r²SCAN+rVV10 gives InGa2As3 (Cc) (for T = 600 K) a 50% quantile of the κL-weighted phonon frequency distribution of 41 cm⁻¹ and a 90% quantile of the κL-weighted phonon frequency distribution of 113 cm⁻¹.
r2SCAN gives ZnSe2O5 (Pbcn) (at 300 K) a 50% quantile of the κL-weighted phonon frequency distribution of 47 cm⁻¹ and a 90% quantile of the κL-weighted phonon frequency distribution of 163 cm⁻¹.
r²SCAN+U gives TiV2O6 (Cm) (for T = 600 K) a 50% quantile of the κL-weighted phonon frequency distribution of 72 cm⁻¹ and a 90% quantile of the κL-weighted phonon frequency distribution of 268 cm⁻¹.
r2SCAN predicts that ordered Mg0.25Zn0.75O (Cm) (for T = 600 K) has a 50% quantile of the κL-weighted phonon frequency distribution of 74 cm⁻¹ and a 90% quantile of the κL-weighted phonon frequency distribution of 166 cm⁻¹.
r2SCAN gives RbSmP4O12 (C2/c) (for T = 600 K) a 50% quantile of the κL-weighted phonon frequency distribution of 53 cm⁻¹ and a 90% quantile of the κL-weighted phonon frequency distribution of 534 cm⁻¹.
r2SCAN predicts that dysprosium oxysulfate (Dy2O2(SO4)) (C2/c) (for T = 600 K) has a 50% quantile of the κL-weighted phonon frequency distribution of 79 cm⁻¹ and a 90% quantile of the κL-weighted phonon frequency distribution of 471 cm⁻¹.
r²SCAN+rVV10 gives RbHoSe2 (R-3m) (for T = 300 K) a 50% quantile of the κL-weighted phonon frequency distribution of 53 cm⁻¹ and a 90% quantile of the κL-weighted phonon frequency distribution of 105 cm⁻¹.
r2SCAN predicts that RuSi4P4 (P1) (for T = 600 K) has a 50% quantile of the κL-weighted phonon frequency distribution of 96 cm⁻¹ and a 90% quantile of the κL-weighted phonon frequency distribution of 183 cm⁻¹.
r²SCAN+rVV10 predicts that CuAu-I ordered InGaAs2 (P-4m2) (at 600 K) has a 50% quantile of the κL-weighted phonon frequency distribution of 43 cm⁻¹ and a 90% quantile of the κL-weighted phonon frequency distribution of 108 cm⁻¹.
r²SCAN+rVV10 gives Ba3In2P4 (Pnnm) (for T = 600 K) a 50% quantile of the κL-weighted phonon frequency distribution of 38 cm⁻¹ and a 90% quantile of the κL-weighted phonon frequency distribution of 90 cm⁻¹.
r²SCAN+rVV10 predicts that CaIn2As2 (R-3m) (for T = 600 K) has a 50% quantile of the κL-weighted phonon frequency distribution of 46 cm⁻¹ and a 90% quantile of the κL-weighted phonon frequency distribution of 113 cm⁻¹.
r2SCAN predicts that Ti3Ni4Bi4 (I-42m) (for T = 300 K) has a 50% quantile of the κL-weighted phonon frequency distribution of 44 cm⁻¹ and a 90% quantile of the κL-weighted phonon frequency distribution of 87 cm⁻¹.
r²SCAN+U predicts that CoFeGe2O6 (C2/c) (for T = 300 K) has a 50% quantile of the κL-weighted phonon frequency distribution of 66 cm⁻¹ and a 90% quantile of the κL-weighted phonon frequency distribution of 188 cm⁻¹.
r²SCAN+U predicts that calcium manganite (CaMnO3) (R-3) (for T = 600 K) has a 50% quantile of the κL-weighted phonon frequency distribution of 78 cm⁻¹ and a 90% quantile of the κL-weighted phonon frequency distribution of 249 cm⁻¹.
r2SCAN gives sulvanite-type copper tantalum selenide (for T = 300 K) a 50% quantile of the κL-weighted phonon frequency distribution of 29 cm⁻¹ and a 90% quantile of the κL-weighted phonon frequency distribution of 58 cm⁻¹.
r2SCAN predicts that alpha-cobalt (P6_3/mmc) (for T = 300 K) has a 50% quantile of the κL-weighted phonon frequency distribution of 161 cm⁻¹ and a 90% quantile of the κL-weighted phonon frequency distribution of 218 cm⁻¹.
r²SCAN+U predicts that Mg6NiO8 (Fm-3m) (at 300 K) has a 50% quantile of the κL-weighted phonon frequency distribution of 120 cm⁻¹ and a 90% quantile of the κL-weighted phonon frequency distribution of 352 cm⁻¹.
r2SCAN predicts that MgF2 (Pa-3) (at 300 K) has a 50% quantile of the κL-weighted phonon frequency distribution of 136 cm⁻¹ and a 90% quantile of the κL-weighted phonon frequency distribution of 345 cm⁻¹.
r²SCAN+rVV10 gives BaGeSe2 (Pmc2_1) (for T = 600 K) a 50% quantile of the κL-weighted phonon frequency distribution of 41 cm⁻¹ and a 90% quantile of the κL-weighted phonon frequency distribution of 94 cm⁻¹.
r²SCAN+U gives FePdSbO6 (P-31c) (for T = 300 K) a 50% quantile of the κL-weighted phonon frequency distribution of 87 cm⁻¹ and a 90% quantile of the κL-weighted phonon frequency distribution of 228 cm⁻¹.
r2SCAN gives barium magnesium fluoride (BaMgF4) (Cmc2_1) (for T = 300 K) a 50% quantile of the κL-weighted phonon frequency distribution of 43 cm⁻¹ and a 90% quantile of the κL-weighted phonon frequency distribution of 276 cm⁻¹.
r²SCAN+rVV10 gives AgCuAl2Te4 (I-4) (for T = 600 K) a 50% quantile of the κL-weighted phonon frequency distribution of 24 cm⁻¹ and a 90% quantile of the κL-weighted phonon frequency distribution of 77 cm⁻¹.
r2SCAN predicts that Ca2CuCoN2 (Pmmm) (at 300 K) has a 50% quantile of the κL-weighted phonon frequency distribution of 130 cm⁻¹ and a 90% quantile of the κL-weighted phonon frequency distribution of 299 cm⁻¹.
r2SCAN predicts that BaGaPO (P3m1) (for T = 300 K) has a 50% quantile of the κL-weighted phonon frequency distribution of 49 cm⁻¹ and a 90% quantile of the κL-weighted phonon frequency distribution of 146 cm⁻¹.
r²SCAN+rVV10 predicts that K2BiScTe4 (P2/m) (for T = 300 K) has a 50% quantile of the κL-weighted phonon frequency distribution of 40 cm⁻¹ and a 90% quantile of the κL-weighted phonon frequency distribution of 101 cm⁻¹.
r2SCAN gives AgGeF6 (P-1) (at 300 K) a 50% quantile of the κL-weighted phonon frequency distribution of 46 cm⁻¹ and a 90% quantile of the κL-weighted phonon frequency distribution of 211 cm⁻¹.
r2SCAN predicts that ordered In0.5Ga1.5O3 (Cm) (for T = 300 K) has a 50% quantile of the κL-weighted phonon frequency distribution of 71 cm⁻¹ and a 90% quantile of the κL-weighted phonon frequency distribution of 214 cm⁻¹.
r2SCAN gives BaCaO2 (Pnma) (at 600 K) a 50% quantile of the κL-weighted phonon frequency distribution of 57 cm⁻¹ and a 90% quantile of the κL-weighted phonon frequency distribution of 289 cm⁻¹.
r²SCAN+U predicts that Mg14NiMnO16 (P4/mmm) (for T = 300 K) has a 50% quantile of the κL-weighted phonon frequency distribution of 93 cm⁻¹ and a 90% quantile of the κL-weighted phonon frequency distribution of 313 cm⁻¹.
r2SCAN predicts that Na4BiPu3S8 (R-3m) (for T = 300 K) has a 50% quantile of the κL-weighted phonon frequency distribution of 38 cm⁻¹ and a 90% quantile of the κL-weighted phonon frequency distribution of 85 cm⁻¹.
r²SCAN+U predicts that double perovskite CaMnTi2O6 (P4_2mc) (for T = 300 K) has a 50% quantile of the κL-weighted phonon frequency distribution of 76 cm⁻¹ and a 90% quantile of the κL-weighted phonon frequency distribution of 273 cm⁻¹.
r2SCAN predicts that U2ZrS5 (Pnma) (at 600 K) has a 50% quantile of the κL-weighted phonon frequency distribution of 36 cm⁻¹ and a 90% quantile of the κL-weighted phonon frequency distribution of 103 cm⁻¹.